DFT (PBE) gives ordered Hf$_{0.5}$Ti$_{0.5}$O$_{2}$ [No. 113] (remark: doubtful) a minimum optical phonon frequency ω$_{min}$ at the Γ point (imaginary modes negative) of -43.63 cm^-1. SevenNet-0 (machine-learned potential) gives B1 HfN (-2% uniaxial strain along [001]) a minimum optical phonon frequency ω$_{min}$ at the Γ point (imaginary modes negative) of 334.4 cm^-1. DFT (PBE) predicts that AlB2-type HfB$_{2}$ has a minimum optical phonon frequency ω$_{min}$ at the Γ point (imaginary modes negative) of 434.0 cm^-1. DFT (PBEsol) predicts that RhRu$_{3}$ [No. 221] has a minimum optical phonon frequency ω$_{min}$ at the Γ point (imaginary modes negative) of 128.8 cm^-1. PET-OMat-S+D3(BJ) (machine-learned potential) gives In5N2As3 [C2] a minimum optical phonon frequency ω$_{min}$ at the Γ point (imaginary modes negative) of 60.29 cm^-1. MACE-MPA-0 (machine-learned potential) predicts that TaTiN2 [Amm2] has a minimum optical phonon frequency ω$_{min}$ at the Γ point (imaginary modes negative) of 105.4 cm^-1. PET-OMat-S (machine-learned potential) gives Fe$_{4}$Ru$_{4}$La$_{3}$B$_{6}$ [No. 42] a minimum optical phonon frequency ω$_{min}$ at the Γ point (imaginary modes negative) of 56.52 cm^-1. PET-OMat-S (machine-learned potential) predicts that PdNiSn2 [Pmc21] has a minimum optical phonon frequency ω$_{min}$ at the Γ point (imaginary modes negative) of 74.23 cm^-1. MACE-MPA-0 (machine-learned potential) predicts that Fe2Pt3Ni3 [P-4m2] has a minimum optical phonon frequency ω$_{min}$ at the Γ point (imaginary modes negative) of 90.04 cm^-1. DFT (PBE) gives cubic perovskite ZrBaO$_{3}$ (-1% biaxial strain in the (111) plane) a minimum optical phonon frequency ω$_{min}$ at the Γ point (imaginary modes negative) of 82.80 cm^-1, a ⟨ε$_{∞}$⟩ of 4.869, an orientationally averaged refractive index in the long-wavelength limit of 2.207 and a Δn (n$_{e}$ − n$_{o}$) of 0.012. As measured, unstrained ZrBaO3 (Pm-3m) has an electronic permittivity of 4. RPBE predicts that AuSrAs [No. 194] has a minimum optical phonon frequency ω$_{min}$ at the Γ point (imaginary modes negative) of 45.20 cm^-1. revPBE predicts that c-ZrO$_{2}$ has a minimum optical phonon frequency ω$_{min}$ at the Γ point (imaginary modes negative) of 210.7 cm^-1. SevenNet-l3i5 (machine-learned potential) gives Co3Pt [Pm-3m] a minimum optical phonon frequency ω$_{min}$ at the Γ point (imaginary modes negative) of -57.88 cm^-1. MACE-MPA-0 (machine-learned potential) gives NiSi2 [Fm-3m] (-0.75% uniaxial strain along [110]) a minimum optical phonon frequency ω$_{min}$ at the Γ point (imaginary modes negative) of 261.3 cm^-1. DFT (PBEsol) gives W2MoSi6 [C222] (+2% biaxial strain in the (001) plane) a minimum optical phonon frequency ω$_{min}$ at the Γ point (imaginary modes negative) of 151.4 cm^-1. DFT (PBEsol) gives Zn$_{6}$S$_{2}$Se$_{3}$Te [No. 156] a minimum optical phonon frequency ω$_{min}$ at the Γ point (imaginary modes negative) of 34.43 cm^-1.